Computed values

## one added water molecule (whole or as two hydroxyls) in amorphous In-Ga oxide (In:Ga = 3:1), mean over sites beside voids
HSE06 (relaxed in HSE06) results
remark: a learned potential made the glass; not checked against measurements, and a related check on crystals missed
relative energy of the two-OH form (intact molecule taken as zero): -0.65 eV

## bare Si(100) p(2×2) surface with tilted dimers, Ta atom (bonded to 5 F, and to Si of the surface) of intact adsorbed TaF5, coverage = 0.85/nm2
PBEsol ΔSCF on r2SCAN+rVV10 geometries results
remark: its lab check passed, but had no case like this; partly dissociated, with a bond stretched by over 18%; its calibration, in a metal, may not carry over; less sure, as electrons probably drifted into a level that the hole pulls down; less sure for a transition metal in a compound
BE(Ta 4f7/2) relative to E_vac of the surface prior to adsorption (single-line experimental calibration): 31.65 eV

## rhombohedral lithium tantalate (LiTaO₃) (#161), LiNbO₃-type, equibiaxial tensile strain in the (101̄0) plane, relaxed along the plane normal
r2SCAN results
strain energy at 0.8% biaxial strain: 1.1 meV per atom
strain energy at 2% biaxial strain: 7.5 meV per atom
strain energy at 4% biaxial strain: 29.0 meV per atom

## A15 Nb3Si (Pm-3n), r2SCAN structure
r2SCAN + Boltzmann transport with a constant relaxation time results
remark: this method missed its lab check on Hall coefficients for a constant mean free path; the lattice has imaginary phonons at 295 K in one or more functionals
low-field ordinary Hall constant at 295 K (positive if hole-like): 1.04 ×10⁻¹⁰ m³/C